DFT results

At the PET-OMat-S (machine-learned potential) level, Nb6Mn7 [#166] shows a lowest optical phonon at the zone centre (negative if imaginary) of 73.04 cm⁻¹.
At the PET-OMat-S (machine-learned potential) level, BaAuN [#15] shows a lowest optical phonon at the zone centre (negative if imaginary) of -168.8 cm⁻¹.
According to r²SCAN+D3(BJ), C22H19NOSe [#1] (under an applied pressure of 3 GPa) has a lowest optical phonon at the zone centre (negative if imaginary) of 43.89 cm⁻¹.
According to PET-OMat-S (machine-learned potential), YIrIn [#12] (remark: doubtful: it relaxed to a cell whose proportions differ from the given one's by over 8%) has a lowest optical phonon at the zone centre (negative if imaginary) of 79.35 cm⁻¹.
According to MACE-MPA-0 (machine-learned potential), Ca4Zr4O11 [#38] has a lowest optical phonon at the zone centre (negative if imaginary) of 76.31 cm⁻¹.
At the GGA-PBEsol level, Ba5Sb2OTe [#123] shows a lowest optical phonon at the zone centre (negative if imaginary) of -64.26 cm⁻¹.
According to MACE-MPA-0 (machine-learned potential), FeHfF6 [R-3] has a lowest optical phonon at the zone centre (negative if imaginary) of 22.42 cm⁻¹.
At the HSE level, Hf2WSi2Ge [#65] shows a lowest optical phonon at the zone centre (negative if imaginary) of 28.77 cm⁻¹.
According to GGA-PBEsol, Sn3SeTe2 [#164] (using the Pb3SeTe2 cell parameters) has a lowest optical phonon at the zone centre (negative if imaginary) of -49.47 cm⁻¹.
At the MACE-MPA-0 (machine-learned potential) level, La4Sc3InO12 [P-1] shows a lowest optical phonon at the zone centre (negative if imaginary) of 86.03 cm⁻¹.
At the GGA-PBEsol level, UB2C [#166] shows a lowest optical phonon at the zone centre (negative if imaginary) of 97.78 cm⁻¹.
At the GGA-PBEsol level, Ba2BiPO6 [#225] shows a lowest optical phonon at the zone centre (negative if imaginary) of 107.8 cm⁻¹, a mean electronic relative permittivity of 5.386, a long-wavelength refractive index (mean over directions) of 2.321 and a birefringence (extraordinary less ordinary index) of 0.000.
According to PET-MAD-S 1.6 (machine-learned potential), Sc6PSb5 [C2/m] has a lowest optical phonon at the zone centre (negative if imaginary) of 71.70 cm⁻¹.
At the rev-vdW-DF2 level, SrAg2SeTe [P3m1] shows a lowest optical phonon at the zone centre (negative if imaginary) of 41.08 cm⁻¹.
At the SevenNet-0 (machine-learned potential) level, Ti4FeNi3 [#123] shows a lowest optical phonon at the zone centre (negative if imaginary) of 68.07 cm⁻¹.
At the SevenNet-l3i5 (machine-learned potential) level, AgCu2PbSe4 [I-42m] shows a lowest optical phonon at the zone centre (negative if imaginary) of 35.81 cm⁻¹.
At the r²SCAN level, RbLiHgSe2 [I-4m2] shows a lowest optical phonon at the zone centre (negative if imaginary) of 47.32 cm⁻¹.
At the SevenNet-l3i5 (machine-learned potential) level, Mg6TiSe8 [Fm-3m] shows a lowest optical phonon at the zone centre (negative if imaginary) of 50.85 cm⁻¹.
According to PET-OMat-S (machine-learned potential), Sr3As2 [#167] has a lowest optical phonon at the zone centre (negative if imaginary) of 69.91 cm⁻¹.
At the PET-MAD-S 1.6 (machine-learned potential) level, Pb3SSe2 [P-3m1] (-1.5% biaxial strain in the (0001) plane) shows a lowest optical phonon at the zone centre (negative if imaginary) of 41.14 cm⁻¹.
At the CHGNet 0.3.0+D3(BJ) (machine-learned potential) level, C8H10Sb2 [P21/c] (remark: doubtful: it relaxed to a cell whose proportions differ from the given one's by over 8%) shows a lowest optical phonon at the zone centre (negative if imaginary) of 36.23 cm⁻¹.
According to PET-OMat-S (machine-learned potential), In5GaAs3Sb3 [#25] has a lowest optical phonon at the zone centre (negative if imaginary) of 30.75 cm⁻¹.
According to PET-OMAD-S (machine-learned potential), TaNbN [#8] has a lowest optical phonon at the zone centre (negative if imaginary) of 109.2 cm⁻¹.
According to GGA-PBEsol, Sr2SnSb2 [#36] has a lowest optical phonon at the zone centre (negative if imaginary) of 37.23 cm⁻¹.
According to r²SCAN, a two-dimensional (2D) nanosheet of WS2 (biaxially strained in plane by +1%) has a lowest optical phonon at the zone centre (negative if imaginary) of 291.5 cm⁻¹.
According to PET-OMat-S (machine-learned potential), Fe3Pt4Al [#47] has a lowest optical phonon at the zone centre (negative if imaginary) of 65.17 cm⁻¹.
According to Stillinger-Weber (force field), CdHg2S3 [#9] has a lowest optical phonon at the zone centre (negative if imaginary) of 63.83 cm⁻¹.
According to r²SCAN, Pb5MgSe3S3 [#123] has a lowest optical phonon at the zone centre (negative if imaginary) of -64.80 cm⁻¹.
According to PET-MAD-S 1.6 (machine-learned potential), Y3Sc3AsSe5 [#8] has a lowest optical phonon at the zone centre (negative if imaginary) of 72.92 cm⁻¹.
According to SevenNet-0 (machine-learned potential), TiCu3Al2 [P63/mmc] has a lowest optical phonon at the zone centre (negative if imaginary) of 33.60 cm⁻¹.
According to PET-OMAD-S (machine-learned potential), W5Sb4 [#87] has a lowest optical phonon at the zone centre (negative if imaginary) of 79.01 cm⁻¹.
According to SevenNet-0 (machine-learned potential), MnPt4Fe5 [P4/m] has a lowest optical phonon at the zone centre (negative if imaginary) of -52.03 cm⁻¹.